Computed values

an isolated pair of neutral Br and Mo atoms, lowest electronic state found | scalar-relativistic r²SCAN | relative energy E_rel of the second-lowest vs. the lowest electronic configuration found at 1 Å: 0.15 eV | relative energy E_rel of the second-lowest vs. the lowest electronic configuration found at 1.1 Å: 0.34 eV | relative energy E_rel of the second-lowest vs. the lowest electronic configuration found at 1.2 Å: 0.50 eV | relative energy E_rel of the second-lowest vs. the lowest electronic configuration found at 1.3 Å: 0.49 eV | relative energy E_rel of the second-lowest vs. the lowest electronic configuration found at 1.4 Å: 0.25 eV | relative energy E_rel of the second-lowest vs. the lowest electronic configuration found at 1.5 Å: 0.04 eV
free pair of neutral argon and tellurium atoms, energetically lowest electronic state obtained | scalar-relativistic r²SCAN | relative energy E_rel of the second-lowest vs. the lowest electronic configuration found at 0.3 Å: 0.04 eV | relative energy E_rel of the second-lowest vs. the lowest electronic configuration found at 0.35 Å: 0.10 eV | relative energy E_rel of the second-lowest vs. the lowest electronic configuration found at 0.4 Å: 0.90 eV | relative energy E_rel of the second-lowest vs. the lowest electronic configuration found at 0.5 Å: 0.97 eV | relative energy E_rel of the second-lowest vs. the lowest electronic configuration found at 0.6 Å: 0.33 eV | relative energy E_rel of the second-lowest vs. the lowest electronic configuration found at 0.9 Å: 0.10 eV
an isolated pair of neutral P and Os atoms, lowest electronic state found | scalar-relativistic r²SCAN | relative energy E_rel of the second-lowest vs. the lowest electronic configuration found at 2 Å: 0.37 eV
free pair of neutral iron and tungsten atoms, energetically lowest electronic state obtained | scalar-relativistic r²SCAN | relative energy E_rel of the second-lowest vs. the lowest electronic configuration found at 0.8 Å: 0.66 eV | relative energy E_rel of the second-lowest vs. the lowest electronic configuration found at 0.9 Å: 0.57 eV | relative energy E_rel of the second-lowest vs. the lowest electronic configuration found at 1 Å: 0.30 eV | relative energy E_rel of the second-lowest vs. the lowest electronic configuration found at 1.1 Å: 0.01 eV | relative energy E_rel of the second-lowest vs. the lowest electronic configuration found at 1.2 Å: 0.07 eV | relative energy E_rel of the second-lowest vs. the lowest electronic configuration found at 1.3 Å: 0.12 eV
an isolated pair of neutral Li and Cu atoms, lowest electronic state found | scalar-relativistic r²SCAN | relative energy E_rel of the second-lowest vs. the lowest electronic configuration found at 0.3 Å: 0.16 eV | relative energy E_rel of the second-lowest vs. the lowest electronic configuration found at 0.35 Å: 0.13 eV | relative energy E_rel of the second-lowest vs. the lowest electronic configuration found at 0.4 Å: 0.11 eV | relative energy E_rel of the second-lowest vs. the lowest electronic configuration found at 0.45 Å: 0.08 eV | relative energy E_rel of the second-lowest vs. the lowest electronic configuration found at 0.5 Å: 0.04 eV | relative energy E_rel of the second-lowest vs. the lowest electronic configuration found at 0.6 Å: 0.08 eV
free pair of neutral helium and osmium atoms, energetically lowest electronic state obtained | scalar-relativistic r²SCAN | relative energy E_rel of the second-lowest vs. the lowest electronic configuration found at 0.35 Å: 0.07 eV | relative energy E_rel of the second-lowest vs. the lowest electronic configuration found at 0.4 Å: 0.45 eV | relative energy E_rel of the second-lowest vs. the lowest electronic configuration found at 0.45 Å: 0.79 eV | relative energy E_rel of the second-lowest vs. the lowest electronic configuration found at 1.1 Å: 0.90 eV | relative energy E_rel of the second-lowest vs. the lowest electronic configuration found at 1.2 Å: 0.77 eV | relative energy E_rel of the second-lowest vs. the lowest electronic configuration found at 1.3 Å: 0.61 eV
neutral Y atom interacting with a second neutral Y atom in vacuum, energetically lowest electronic state obtained | scalar-relativistic r²SCAN | relative energy E_rel of the second-lowest vs. the lowest electronic configuration found at 1.5 Å: 0.74 eV | relative energy E_rel of the second-lowest vs. the lowest electronic configuration found at 1.6 Å: 0.49 eV | relative energy E_rel of the second-lowest vs. the lowest electronic configuration found at 1.8 Å: 0.11 eV | relative energy E_rel of the second-lowest vs. the lowest electronic configuration found at 2 Å: 0.13 eV | relative energy E_rel of the second-lowest vs. the lowest electronic configuration found at 2.2 Å: 0.05 eV | relative energy E_rel of the second-lowest vs. the lowest electronic configuration found at 2.4 Å: 0.01 eV
free pair of neutral phosphorus and selenium atoms, energetically lowest electronic state obtained | scalar-relativistic r²SCAN | relative energy E_rel of the second-lowest vs. the lowest electronic configuration found at 0.6 Å: 0.33 eV | relative energy E_rel of the second-lowest vs. the lowest electronic configuration found at 0.7 Å: 0.43 eV | relative energy E_rel of the second-lowest vs. the lowest electronic configuration found at 0.8 Å: 0.92 eV
an isolated pair of neutral Ir and Hg atoms, lowest electronic state found | scalar-relativistic r²SCAN | relative energy E_rel of the second-lowest vs. the lowest electronic configuration found at 1.4 Å: 0.48 eV | relative energy E_rel of the second-lowest vs. the lowest electronic configuration found at 1.5 Å: 0.27 eV | relative energy E_rel of the second-lowest vs. the lowest electronic configuration found at 1.6 Å: 0.06 eV | relative energy E_rel of the second-lowest vs. the lowest electronic configuration found at 1.8 Å: 0.16 eV | relative energy E_rel of the second-lowest vs. the lowest electronic configuration found at 2 Å: 0.23 eV | relative energy E_rel of the second-lowest vs. the lowest electronic configuration found at 2.2 Å: 0.14 eV
an isolated pair of neutral Sc and Sb atoms, lowest electronic state found | scalar-relativistic r²SCAN | relative energy E_rel of the second-lowest vs. the lowest electronic configuration found at 1.8 Å: 0.09 eV | relative energy E_rel of the second-lowest vs. the lowest electronic configuration found at 2 Å: 0.46 eV | relative energy E_rel of the second-lowest vs. the lowest electronic configuration found at 2.2 Å: 0.69 eV | relative energy E_rel of the second-lowest vs. the lowest electronic configuration found at 2.4 Å: 0.44 eV
free pair of neutral nitrogen and scandium atoms, energetically lowest electronic state obtained | scalar-relativistic r²SCAN | relative energy E_rel of the second-lowest vs. the lowest electronic configuration found at 0.1 Å: 0.16 eV | relative energy E_rel of the second-lowest vs. the lowest electronic configuration found at 0.125 Å: 0.33 eV | relative energy E_rel of the second-lowest vs. the lowest electronic configuration found at 0.15 Å: 0.81 eV | relative energy E_rel of the second-lowest vs. the lowest electronic configuration found at 0.2 Å: 1 eV | relative energy E_rel of the second-lowest vs. the lowest electronic configuration found at 0.4 Å: 0.95 eV | relative energy E_rel of the second-lowest vs. the lowest electronic configuration found at 0.45 Å: 0.83 eV
free pair of neutral boron and cesium atoms, energetically lowest electronic state obtained | scalar-relativistic r²SCAN | relative energy E_rel of the second-lowest vs. the lowest electronic configuration found at 0.35 Å: 0.36 eV | relative energy E_rel of the second-lowest vs. the lowest electronic configuration found at 0.5 Å: 0.29 eV | relative energy E_rel of the second-lowest vs. the lowest electronic configuration found at 0.6 Å: 0.09 eV | relative energy E_rel of the second-lowest vs. the lowest electronic configuration found at 0.7 Å: 0.33 eV | relative energy E_rel of the second-lowest vs. the lowest electronic configuration found at 0.8 Å: 0.28 eV | relative energy E_rel of the second-lowest vs. the lowest electronic configuration found at 0.9 Å: 0.52 eV
an isolated pair of neutral He and I atoms, lowest electronic state found | scalar-relativistic r²SCAN | relative energy E_rel of the second-lowest vs. the lowest electronic configuration found at 2.2 Å: 0.61 eV | relative energy E_rel of the second-lowest vs. the lowest electronic configuration found at 2.4 Å: 0.35 eV | relative energy E_rel of the second-lowest vs. the lowest electronic configuration found at 2.6 Å: 0.20 eV | relative energy E_rel of the second-lowest vs. the lowest electronic configuration found at 2.8 Å: 0.11 eV | relative energy E_rel of the second-lowest vs. the lowest electronic configuration found at 3 Å: 0.06 eV
an isolated pair of neutral Ni and Lu atoms, lowest electronic state found | scalar-relativistic r²SCAN | relative energy E_rel of the second-lowest vs. the lowest electronic configuration found at 1.8 Å: 0.79 eV
free pair of neutral cobalt and krypton atoms, energetically lowest electronic state obtained | scalar-relativistic r²SCAN | relative energy E_rel of the second-lowest vs. the lowest electronic configuration found at 1.5 Å: 0.51 eV | relative energy E_rel of the second-lowest vs. the lowest electronic configuration found at 1.6 Å: 0.58 eV | relative energy E_rel of the second-lowest vs. the lowest electronic configuration found at 1.8 Å: 0.29 eV | relative energy E_rel of the second-lowest vs. the lowest electronic configuration found at 2 Å: 0.07 eV | relative energy E_rel of the second-lowest vs. the lowest electronic configuration found at 2.2 Å: 0.08 eV | relative energy E_rel of the second-lowest vs. the lowest electronic configuration found at 2.4 Å: 0.06 eV
an isolated pair of neutral Ni and Sr atoms, lowest electronic state found | scalar-relativistic r²SCAN | relative energy E_rel of the second-lowest vs. the lowest electronic configuration found at 0.4 Å: 0.70 eV | relative energy E_rel of the second-lowest vs. the lowest electronic configuration found at 0.45 Å: 0.19 eV | relative energy E_rel of the second-lowest vs. the lowest electronic configuration found at 0.5 Å: 0.72 eV | relative energy E_rel of the second-lowest vs. the lowest electronic configuration found at 0.6 Å: 0.04 eV | relative energy E_rel of the second-lowest vs. the lowest electronic configuration found at 1.3 Å: 0.99 eV | relative energy E_rel of the second-lowest vs. the lowest electronic configuration found at 1.4 Å: 0.99 eV
free pair of neutral cobalt and tantalum atoms, energetically lowest electronic state obtained | scalar-relativistic r²SCAN | relative energy E_rel of the second-lowest vs. the lowest electronic configuration found at 0.3 Å: 0.17 eV | relative energy E_rel of the second-lowest vs. the lowest electronic configuration found at 0.4 Å: 0.61 eV | relative energy E_rel of the second-lowest vs. the lowest electronic configuration found at 0.45 Å: 0.51 eV | relative energy E_rel of the second-lowest vs. the lowest electronic configuration found at 0.5 Å: 0.61 eV | relative energy E_rel of the second-lowest vs. the lowest electronic configuration found at 0.7 Å: 0.09 eV | relative energy E_rel of the second-lowest vs. the lowest electronic configuration found at 0.8 Å: 0.60 eV
free pair of neutral beryllium and strontium atoms, energetically lowest electronic state obtained | scalar-relativistic r²SCAN | relative energy E_rel of the second-lowest vs. the lowest electronic configuration found at 3 Å: 0.24 eV
free pair of neutral magnesium and ruthenium atoms, energetically lowest electronic state obtained | scalar-relativistic r²SCAN | relative energy E_rel of the second-lowest vs. the lowest electronic configuration found at 2.4 Å: 0.23 eV
free pair of neutral cadmium and antimony atoms, energetically lowest electronic state obtained | scalar-relativistic r²SCAN | relative energy E_rel of the second-lowest vs. the lowest electronic configuration found at 2.2 Å: 0.41 eV | relative energy E_rel of the second-lowest vs. the lowest electronic configuration found at 2.4 Å: 0.01 eV | relative energy E_rel of the second-lowest vs. the lowest electronic configuration found at 2.6 Å: 0.32 eV | relative energy E_rel of the second-lowest vs. the lowest electronic configuration found at 2.8 Å: 0.60 eV
free pair of neutral sodium and zirconium atoms, energetically lowest electronic state obtained | scalar-relativistic r²SCAN | relative energy E_rel of the second-lowest vs. the lowest electronic configuration found at 2 Å: 0.66 eV | relative energy E_rel of the second-lowest vs. the lowest electronic configuration found at 2.2 Å: 0.41 eV | relative energy E_rel of the second-lowest vs. the lowest electronic configuration found at 2.4 Å: 0.23 eV | relative energy E_rel of the second-lowest vs. the lowest electronic configuration found at 2.6 Å: 0.11 eV | relative energy E_rel of the second-lowest vs. the lowest electronic configuration found at 2.8 Å: 0.04 eV
free pair of neutral niobium and tellurium atoms, energetically lowest electronic state obtained | scalar-relativistic r²SCAN | relative energy E_rel of the second-lowest vs. the lowest electronic configuration found at 0.45 Å: 0.73 eV | relative energy E_rel of the second-lowest vs. the lowest electronic configuration found at 0.6 Å: 0.10 eV | relative energy E_rel of the second-lowest vs. the lowest electronic configuration found at 1.1 Å: 0.89 eV | relative energy E_rel of the second-lowest vs. the lowest electronic configuration found at 1.2 Å: 0.85 eV | relative energy E_rel of the second-lowest vs. the lowest electronic configuration found at 1.3 Å: 0.02 eV | relative energy E_rel of the second-lowest vs. the lowest electronic configuration found at 1.4 Å: 0.04 eV
an isolated pair of neutral Be and In atoms, lowest electronic state found | scalar-relativistic r²SCAN | relative energy E_rel of the second-lowest vs. the lowest electronic configuration found at 2.2 Å: 0.61 eV | relative energy E_rel of the second-lowest vs. the lowest electronic configuration found at 2.4 Å: 0.40 eV
free pair of neutral scandium and niobium atoms, energetically lowest electronic state obtained | scalar-relativistic r²SCAN | relative energy E_rel of the second-lowest vs. the lowest electronic configuration found at 2 Å: 0.27 eV